Computed values

(112̄0) PdNiCu₂ surface (R3̄m, rhombohedral), 3.9 Å slab
functional: r2SCAN
calculated band gap Eg: 0.00 eV

BaGa₅, (101̄0) slab, thickness ≈ 8 Å, Pt substituted for the outermost Ga
functional: r2SCAN
calculated band gap Eg: 0.00 eV

Pt₂B (Fddd, orthorhombic)
functional: HSE06
calculated band gap Eg: 0.00 eV

(112̄0) TiAgIn surface (P6₃/mmc, hexagonal), 4.6 Å slab
functional: r2SCAN
calculated band gap Eg: 0.00 eV

CoRuPt₂Ni₆Al₆ (Imm2, orthorhombic)
functional: rSCAN
calculated band gap Eg: 0.00 eV

(110) YScIrZn surface (F4̄3m, cubic), 7.1 Å slab
functional: HSE06
calculated band gap Eg: 0.00 eV

MgCd2S3 (P-3m1), (10-10) surface, 13.1 Å film
functional: HSE06
calculated band gap Eg: 2.03 eV

(110) Pt₄Ni surface (I4/m, tetragonal), 12.9 Å slab
functional: r2SCAN
calculated band gap Eg: 0.00 eV

PtNiS₄ (P2/m, monoclinic)
functional: r²SCAN+D3(BJ)
calculated band gap Eg: 0.00 eV

Rb₃AuI₂ (I4/mmm, tetragonal)
functional: SOGGA
calculated band gap Eg: 3.00 eV

MnAl (Pmma), (100) surface, 8.5 Å film
functional: HSE06
calculated band gap Eg: 0.00 eV

(010) Ta₄CN surface (C2/m, monoclinic), 9.3 Å slab
functional: HSE06
calculated band gap Eg: 0.00 eV

RbNa₂Ag₃P₂ (C2/m, monoclinic)
functional: PBEsol
calculated band gap Eg: 0.51 eV

(111) Ca₂Rh₆B surface (Fm3̄m, cubic), 4.7 Å slab
functional: PBEsol
calculated band gap Eg: 0.00 eV

(110) CaLa₃Pt₂ surface (Pmc2₁, orthorhombic), 8.6 Å slab
functional: HSE06
calculated band gap Eg: 0.00 eV

(101) Ti₄VGe₃ surface (I4/mcm, tetragonal), 8.8 Å slab
functional: HSE12s
calculated band gap Eg: 0.00 eV